DFT results

low-density amorphous InGaZnO$_{4}$ (4.75 g/cm³), O atom (neighbours Ga at 1.84 Å (which has 4 O), In at 2.10 Å (4 O), In at 2.15 Å (6 O); 2.65 Å from the defect) at an O vacancy (charge 0; the missing O was bonded to 1 In, 1 Ga and 2 Zn; nearest metals Zn at 2.1 Å, Ga at 2.2 Å, In at 2.3 Å, Zn at 2.4 Å and Zn at 3.0 Å) | r2SCAN with half a core hole (remark: such values missed their lab check; a learned potential made the glass) | oxygen K-edge absorption threshold shift ΔE relative to the same atom in the absence of the defect: 0.17 eV | defect-induced shift of the same atom's O K-edge absorption centroid: 0.18 eV